We ran r²SCAN on Cs<sub>3</sub>AgCoO<sub>4</sub> (P1, triclinic) and found that its crystallographic density D<sub>x</sub> is 4.86 g/cm3, its E<sub>compound</sub> − E<sub>competing</sub> phases is 86 meV per atom and its cohesive energy per atom is 3.52 eV/atom.